Simulation summary

Formula & Case & Theory & Remark & Result \\
\hline
a-Ga$_2$O$_3$ & Ga atom (with a share of the trapped electrons; neighbours O at 1.88, 1.92 and 1.93 Å; nearest metal Ga at 2.78 Å; 1.42 Å from the defect) at an O vacancy (charge 0; the missing O was bonded to 3 Ga; nearest metals Ga at 1.4 Å, Ga at 1.7 Å, Ga at 2.5 Å, Ga at 3.3 Å and Ga at 3.4 Å) & HSE06 ΔSCF on r2SCAN geometries & not checked against measurements; a learned potential made the glass & gallium 2p core-level binding energy minus its mean value in the film without defects -0.37 eV \\
amorphous In-Ga mixed oxide with a molar In-to-Ga ratio of 1:1 & Ga atom (neighbours O at 1.88, 1.90, 1.91 and 2.03 Å; H at 1.67 Å; nearest metal In at 2.94 Å; 1.67 Å from the defect) at an O vacancy with one H 2.1 Å away (charge -1; as H on metal; the missing O was bonded to 1 In and 2 Ga; the metals nearest to the vacant site are Ga at 1.4 Å, In at 1.7 Å, Ga at 2.5 Å, Ga at 3.4 Å and Ga at 3.4 Å) & HSE06 ΔSCF on r2SCAN geometries & not checked against measurements; a learned potential made the glass; the structure isn't a minimum in HSE06; metals trap two of the electrons, and in HSE06 such forms are almost never as stable as charge +1; without the cell's charged background, about 0.2 eV higher per unit of positive charge & gallium 2p core-level binding energy minus its mean value in the film without defects -0.64 eV \\
amorphous Ga-Zn oxide (Ga:Zn = 2:1) & Ga atom (with a share of the trapped electrons; neighbours O at 1.88, 1.93 and 1.95 Å; nearest metal Zn at 2.42 Å; 2.78 Å from the defect) at interstitial H (charge -1; as a hydroxyl; nearest metals Ga at 2.4 Å, Ga at 2.6 Å, Ga at 2.8 Å, Ga at 2.9 Å and Ga at 3.1 Å) & r2SCAN ΔSCF & not checked against measurements; a learned potential made the glass; metals trap two of the electrons; without the cell's charged background, about 0.2 eV higher per unit of positive charge & gallium 2p core-level binding energy minus its mean value in the film without defects -1.03 eV \\
amorphous In-Ga mixed oxide with a molar In-to-Ga ratio of 1:2 & Ga atom (with a share of the trapped electrons; neighbours O at 1.89, 1.90 and 1.90 Å; nearest metal In at 2.70 Å; 1.47 Å from the defect) at an O vacancy (charge 0; the missing O was bonded to 1 In and 2 Ga; nearest metals Ga at 1.5 Å, In at 1.5 Å, Ga at 2.5 Å, Ga at 3.3 Å and In at 3.4 Å) & LAK ΔSCF on r2SCAN geometries & not checked against measurements; a learned potential made the glass & gallium 2p core-level binding energy minus its mean value in the film without defects -0.64 eV \\
InGaZnO$_4$ (amorphous, low density, 4.75 g/cm³) & nearest metal to an H on metal at an O vacancy holding one H (charge -1; with two electrons trapped on metals) & LAK ΔSCF on r2SCAN geometries & not checked against measurements; a learned potential made the glass; without the cell's charged background, about 0.2 eV higher per unit of positive charge; most sites may ionize in a larger cell; some sites include a lasting rearrangement of the glass; most sites are probably less stable than at charge +1 & ΔE$_B$(Ga 2p) relative to the Ga average in the defect-free film (mean of 17 sites where the atom is Ga) -0.10 eV; lowest shift in Ga 2p core-electron binding energy (ΔCEBE) among 17 gallium sites, measured from the gallium mean in the defect-free film -0.58 eV; ΔBE(Ga 2p) relative to the Ga mean in the defect-free film (max of 17 Ga sites) 0.60 eV \\
amorphous Ga-Zn mixed oxide with a molar Ga-to-Zn ratio of 5:1 & Ga atom (with a share of the trapped electrons; neighbours O at 1.84, 1.90 and 1.96 Å; nearest metal Ga at 2.39 Å; 1.56 Å from the defect) at an O vacancy (charge 0; the missing O was bonded to 3 Ga; nearest metals Ga at 1.5 Å, Ga at 1.6 Å, Ga at 2.8 Å, Ga at 3.1 Å and Ga at 3.7 Å) & r2SCAN ΔSCF & not checked against measurements; a learned potential made the glass & gallium 2p core-level binding energy minus its mean value in the film without defects -0.16 eV \\
amorphous In-Ga oxide (In:Ga = 1:5) & Ga atom (neighbours O at 1.80, 1.81, 2.03 and 2.03 Å; nearest metal Ga at 2.76 Å; 2.16 Å from the defect) at an O vacancy (charge +2; the missing O was bonded to 3 Ga; nearest metals Ga at 2.2 Å, Ga at 2.3 Å, Ga at 2.3 Å, Ga at 3.4 Å and In at 3.4 Å) & r2SCAN ΔSCF & not checked against measurements; a learned potential made the glass; without the cell's charged background, about 0.2 eV higher per unit of positive charge & gallium 2p core-level binding energy minus its mean value in the film without defects 0.57 eV \\
amorphous In-Ga mixed oxide with a molar In-to-Ga ratio of 2:1 & Ga atom (neighbours O at 1.85, 1.87, 2.03 and 2.08 Å; H at 1.80 Å; nearest metal In at 3.20 Å; 1.8 Å from the defect) at an O vacancy holding one H (charge -1; as H on metal; the missing O was bonded to 2 In and 1 Ga; nearest metals Ga at 1.9 Å, In at 2.2 Å, In at 2.3 Å, In at 3.0 Å and In at 3.6 Å) & HSE06 ΔSCF on r2SCAN geometries & not checked against measurements; a learned potential made the glass; it may ionize in a larger cell; metals trap two of the electrons, and in HSE06 such forms are almost never as stable as charge +1; includes a lasting rearrangement of the glass; without the cell's charged background, about 0.2 eV higher per unit of positive charge & gallium 2p core-level binding energy minus its mean value in the film without defects 0.51 eV \\
amorphous Ga-Zn oxide (Ga:Zn = 1:2) & Ga atom (neighbours O at 1.83, 1.84 and 1.87 Å; H at 1.62 Å; nearest metal Zn at 2.78 Å; 1.62 Å from the defect) at an O vacancy with one H 2.1 Å away (charge +1; as H on metal; the missing O was bonded to 3 Ga; the metals nearest to the vacant site are Ga at 1.9 Å, Ga at 2.2 Å, Ga at 2.4 Å, Zn at 2.6 Å and Zn at 2.7 Å) & r2SCAN ΔSCF & not checked against measurements; a learned potential made the glass; without the cell's charged background, about 0.2 eV higher per unit of positive charge & gallium 2p core-level binding energy minus its mean value in the film without defects 0.19 eV \\
Al$_{0.25}$Ga$_{0.75}$N with Si$_3$N$_4$ films on its polar faces & Ga atom (bonded to 3 N at 1.87 to 2.10 Å and 1 Si at 2.47 Å; 1.8 Å from the defect's centre; 1.1 Å into the Al0.25Ga0.75N from the interface at the N face (000-1) of Al0.25Ga0.75N) at an N vacancy (charge -1; 0.8 Å into the Al0.25Ga0.75N from the interface at the N face (000-1) of Al0.25Ga0.75N) in a stack & HSE06 ΔSCF & atoms' shifts narrowly missed their lab check; one small model of the interface & shift in the gallium 2p core-electron binding energy from its mean inside the pristine Al$_{0.25}$Ga$_{0.75}$N -0.85 eV \\
corundum (Al$_2$O$_3$) & substitutional Ga impurity at the Al site next to a substitutional C impurity at the O site, charge +2, atom: Ga with 5 O at 1.92 to 2.12 Å and 1 C at 1.98 Å, part of the defect & r2SCAN ΔSCF & such values missed their lab check, which had only other elements & ΔE$_B$(Ga 2p) relative to Ga_Al (q = 0) 0.25 eV; initial-state contribution to the Ga 2p core-level shift relative to substitutional Ga on the Al site in charge state 0 0.48 eV; final-state contribution to the Ga 2p core-level shift relative to Ga on the Al site in charge state 0 -0.23 eV \\
ZB GaAs & substitutional S impurity at the As site next to a substitutional C impurity at the As site, charge 0, atom: Ga with 1 C at 2.02 Å, 2 As at 2.49 Å and 1 S at 2.69 Å, 2.0 Å from the defect & HSE06 ΔSCF on r2SCAN geometries & such values missed their lab check, which had only other elements; one k-point can split like atoms by about 0.3 eV & Ga 2p core-electron binding energy shift (ΔCEBE) relative to the pristine lattice 0.33 eV \\